Simulation summary

| crystal | system | method | remark | Mo 3d5/2 core-level binding energy (CLBE, Fermi-level reference, aligned to one measured peak) [eV] | binding energy offset of the molybdenum 3d5/2 photoemission peak from the substrate's own peak [eV] |
|---|---|---|---|---|---|
| bare Mo(110) | surface Mo atom (bonded to 10 Mo, and to O of the adsorbate; 0.1 Å above the adsorbate-free surface's top heavy atom; one of 2 alike) beside intact adsorbed tricarbonyl(2,3-dimethylbutadiene)ruthenium, coverage 0.89 per nm² | PBEsol ΔSCF on r²SCAN+rVV10 geometries | its lab check passed, but had no case like this; at best metastable, as a reacted form is lower | 227.85 | -0.05 |